DFT results

Task: estimate the harmonic transition-state theory on r2SCAN+rVV10//rev-vdW-DF2 result for the conversion of adsorbed C₂H₄ and adsorbed oxygen into adsorbed CH₂CH and adsorbed OH on Rh(211) (remark: the same calculation in rev-vdW-DF2 missed its lab check on barriers; the slab's lower magnetic state isn't used).
Answer: log10 of the forward rate constant in s⁻¹ (200 °C, per site at unit coverages) 1.1, log10 of the forward rate constant in s⁻¹ (300 °C, per site at unit coverages) 3.0, log10 of the forward rate constant in s⁻¹ (400 °C, per site at unit coverages) 4.4 and log10 of the backward rate constant in s⁻¹ (300 °C, per site at unit coverages) 1.5